According to HSE12, CoAg7 intermetallic (Fm-3m) (remark: not the ground state; doubtful) has a magnetization M of 0.26 μB/atom.

According to WC, Ti4MnAu3 intermetallic (P4/mmm) (remark: doubtful) has a magnetization M of 0.22 μB/atom.